Task: estimate the isotropic Eliashberg theory in r²SCAN result for CoBe4Si in F-43m (spin-orbit: if heavy).
Answer: superconducting T<sub>c</sub> within the isotropic approximation to Eliashberg theory 0.1 K

Task: estimate the HSE06 result for trigonal NaGa<sub>3</sub>N<sub>3</sub>H in P3m1.
Answer: calculated energy gap 2.70 eV

Task: estimate the r2SCAN result for the (101) surface of orthorhombic LaYSn<sub>2</sub>O<sub>7</sub> in Imma (remark: may be polar).
Answer: surface energy 1.63 J/m^2

Q: What does HSE06 give for BaLaSbTe in R3m?
A: The total magnetic moment per atom is 0.00 μB/atom.

Task: estimate the r²SCAN+rVV10 result for tetragonal NaLiCa<sub>4</sub>Sb<sub>2</sub>O<sub>2</sub> in I4/mmm.
Answer: ΔE<sub>f</sub> -1.91 eV per atom

Q: What does r²SCAN+rVV10 give for the (40-3) surface of monoclinic InPb<sub>3</sub>Bi in Cm?
A: The surface energy is 0.47 J/m^2.

Q: What does a model fitted to full electron-phonon transport (PBEsol, on bands fitted to HSE06's) give for cubic Mg<sub>3</sub>HgS<sub>4</sub> in P-43m?
A: The maximum n-type power factor (direction-averaged, from a model fitted to full matrix elements) is 3.1 μW/(cm K²).

Q: What does r2SCAN give for NaW2SbO8 in P1?
A: The shear modulus is 19 GPa and the Young's modulus (Y) is 48 GPa.

Task: estimate the r²SCAN+rVV10 result for trigonal Mo<sub>2</sub>SiSe<sub>2</sub>S<sub>4</sub> in P-3m1 (temperature: 300).
Answer: lattice thermal conductivity along the most conductive direction at 300 K (BTE, r2SCAN) 55.16 W/m·K, average LTC at 300 K excluding isotope scattering, from r2SCAN Boltzmann transport calculations 40.81 W/m·K, proportion of heat-carrying phonon scattering due to four-phonon interactions in an r2SCAN BTE calculation at 300 K 2.0 %, phonon MFP at 50% of cumulative κ<sub>L</sub> at 300 K from the Boltzmann transport equation with r2SCAN 111.7 nm, a-axis lattice thermal conductivity at 300 K (r2SCAN, phonon BTE) 55.16 W/m·K and κ<sub>lat</sub>,b (300 K, BTE, r2SCAN) 55.16 W/m·K

Q: What does r²SCAN+rVV10, with independent particles give for AgSn2Sb3 in Cc?
A: The 193 nm k value of the film is 1.97, the thin-film refractive index (n) at λ = 193 nm is 0.90 and the absorber thickness for OD = 3 at λ = 193 nm is 58 nm.

Q: What does phonons at Γ and the response to a field (r²SCAN+rVV10) give for orthorhombic Bi<sub>2</sub>Se<sub>2</sub>S in Pnma?
A: The low-frequency dielectric constant used as input to AMSET is 68.6 and the effective PO phonon energy ħω_PO is 20 meV.

Task: estimate the r2SCAN result for cubic Ti<sub>2</sub>MnFe in Fm-3m (remark: the magnetic order is undecided).
Answer: total magnetic moment per atom 0.48 μB/atom

Task: estimate the r2SCAN result for monoclinic RbGaS<sub>2</sub> in C2/c.
Answer: total magnetic moment per atom 0.00 μB/atom

Q: What does r²SCAN+rVV10 give for triclinic (OF<sub>2</sub>)(PF<sub>5</sub>) in P-1?
A: The calculated smallest direct band-gap energy E<sub>g</sub>,dir is 4.04 eV.

Q: What does r²SCAN with independent particles and HSE06's gap give for tetragonal BaLa<sub>2</sub>NbN<sub>4</sub>F in I4/mcm?
A: The variation of the optical absorption onset with polarisation is 0.18 eV, the high-frequency dielectric constant ε<sub>∞</sub> in the independent-particle approximation is 6.54, the maximum theoretical power conversion efficiency (PCE) of a solar absorber layer 500 nm thick is 8.9 % and the abs. coeff. (589 nm) is 0.06 per μm.

Task: estimate the r²SCAN+U result for monoclinic K<sub>2</sub>FeO<sub>3</sub> in C2/c.
Answer: cell volume per atom 15.3 Å³ per atom

Task: estimate the r²SCAN with independent particles and HSE06's gap, where absorption reaches 1 per μm result for orthorhombic Pb<sub>6</sub>Lu<sub>2</sub>O<sub>9</sub> in Cccm (remark: by direct transitions alone, 0.17 eV above the indirect gap).
Answer: E(α = 1 μm⁻¹) 2.88 eV

Task: estimate the Boltzmann equation in r²SCAN result for monoclinic CoV<sub>2</sub>Se<sub>4</sub> in C2/m (remark: without scattering by spins).
Answer: κ<sub>L</sub> anisotropy (max/min) at 300 K from the r²SCAN phonon BTE 1.58, κ<sub>lat</sub> along the lowest-conductivity axis (T = 300 K, BTE, r²SCAN) 2.70 W/m·K and orientationally averaged κ<sub>lat</sub> at 300 K from r2SCAN 3.6 W/m·K

Task: estimate the PBEsol result for triclinic Mo<sub>8</sub>O<sub>15</sub>N in P1.
Answer: shear modulus 124 GPa and Young's modulus (Y) 325 GPa

Q: What does HSE06 give for Li2AuAlAs2 in Pna21?
A: The calculated energy gap is 1.21 eV.

Q: What does r²SCAN+rVV10 with the gap of HSE06, with independent particles give for trigonal Ga<sub>3</sub>Mo<sub>4</sub>Se<sub>11</sub> in P321?
A: The maximum refractive index over all polarization directions at a wavelength of 1550 nm is 3.45.

Task: estimate the r2SCAN result for orthorhombic DyPaNi<sub>2</sub>B<sub>8</sub> in Imm2.
Answer: ω<sub>max</sub>(Γ) without LO-TO splitting 1140 cm⁻¹, lowest optical phonon frequency 112 cm⁻¹ and root-mean-square vibrational frequency 549 cm⁻¹

Q: What does an optimally tuned hybrid (PBE-based, with a spin-orbit correction) give for tetragonal Be<sub>2</sub>TeSe in I-42d?
A: The calculated energy difference ΔE<sub>g</sub> between the smallest direct and fundamental band gaps using the optimally tuned (OT) hybrid is 0.00 eV.

Task: estimate the r²SCAN+U result for Rb3CuO3 in P21/c.
Answer: volumetric mass density 4.55 g/cm^3 and energy above the convex hull of competing phases 18 meV per atom

Q: What does r2SCAN give for cubic SrNiH<sub>3</sub> in Pm-3m?
A: The plasma energy (minimum over polarisation directions) is 4.90 eV, the second-highest principal plasma energy divided by the highest is 1, the solar-weighted absorptance of a planar surface is 44 %, the luminous transmittance in daylight (200 nm film) is 6 %, the LSPR quality factor −ε′/ε″ (λ = 555 nm) is 0.00 and the reflectivity R(λ = 555 nm) is 14 %.

Q: What does strained cells' levels (r²SCAN, without spin-orbit coupling) give for tetragonal RbBaYWO<sub>6</sub> in P4/nmm?
A: The CBM deformation potential E<sub>def</sub> is 0.5 eV.

Q: What does r²SCANh give for orthorhombic Si<sub>16</sub>BC<sub>14</sub>N in Pmm2?
A: The volumetric mass density is 3.22 g/cm^3 and the energy above the convex hull of competing phases is 49 meV per atom.

Q: What does r2SCAN give for cubic RuCu<sub>7</sub>H<sub>6</sub> in Fm-3m?
A: The bulk modulus B is 160 GPa.

Task: estimate the phonons alone in r²SCAN, at 300 K result for orthorhombic Nb<sub>2</sub>BC in Cmcm (spin-orbit: if heavy).
Answer: resistivity due to electron-phonon scattering at 300 K 28.71 uOhm cm and electron mean free path λ at 300 K (r2SCAN, with any SOC correction) 5.4 nm

Task: estimate the PBEsol result for cubic Ti<sub>12</sub>Ir<sub>3</sub>Si in Fm-3.
Answer: total magnetic moment per atom 0.00 μB/atom

Task: estimate the r2SCAN result for tetragonal PdPt<sub>4</sub>S<sub>5</sub> in P4<sub>2</sub>/m.
Answer: ΔE<sub>f</sub> -0.53 eV per atom

Task: estimate the r²SCAN, with independent particles result for hexagonal TiAl<sub>3</sub>B<sub>8</sub> in P6/mmm.
Answer: 193 nm k value of the film 2.17, thin-film refractive index (n) at λ = 193 nm 2.93 and absorber thickness for OD = 3 at λ = 193 nm 46 nm